Mg substituting for W at the (112)[1-10] symmetric tilt grain boundary in C11b WSi2, one solute atom per 0.82 nm²
functional: PBEsol
remark: not checked against measurements
change in Griffith work of interfacial separation per solute atom (Rice-Wang, negative if embrittling), solute at the energetically preferred site on either fracture surface: -1.61 eV

Ru at the coincidence interface of Ir(111) with N-terminated TiN(111), one solute atom per 1.02 nm², matched at 16:13 surface cells, rotated by 13.9°, TiN strained by 0.8% and 0.8%
functional: RPBE
remark: the same calculation in r2SCAN missed its lab check; an idealized interface, with no sites tried inside the TiN
change in Griffith work of interfacial separation per solute atom (Rice-Wang, negative if embrittling), solute on the TiN fracture surface: 1.12 eV

interstitial B at the coincidence interface of Si-terminated CoSi2(111) with N-terminated wurtzite AlN(000-1), area per solute 1.10 nm², supercell with 9:13 surface cells, rotation angle 13.9°, in-plane strains in AlN of 0.7% and 0.7%
functional: PBEsol
remark: the same calculation in r2SCAN missed its lab check; an idealized interface, with no sites tried inside the AlN; it's nearly two separate defects in one place; may depend strongly on the coverage; on the faces it's nearly two separate defects; the conductor would break within itself first; includes a transfer of charge that parted faces wouldn't have
change in Griffith work of interfacial separation per solute atom (Rice-Wang, negative if embrittling), solute on the AlN fracture surface: -4.24 eV

Ta solute atom in the [001]-tilt Σ5 (310) symmetric grain boundary of bcc W, 0.79 nm² per solute atom
functional: r2SCAN
remark: only its sign was checked against measurements
change in Griffith work of interfacial separation per solute atom (Rice-Wang, negative if embrittling), solute at the energetically preferred site on either fracture surface: -0.24 eV
areal change in separation energy caused by the solute, for the most favorable site on either fracture surface: -0.05 J/m2